First-principles data

(Co0.75Fe0.25)2MnAl in No. 225, random solid solution by r²SCAN => atomic volume 11.9 A^3/atom
Nb2Pt3 in No. 71 by r²SCAN => atomic volume 16.1 A^3/atom
Ni0.25Co0.75Ta2O6 in No. 136, random solid solution by r2SCAN+U => atomic volume 11.4 A^3/atom
Sc0.25Zr0.75Ni2Sn in No. 225, random solid solution by r²SCAN => atomic volume 15.3 A^3/atom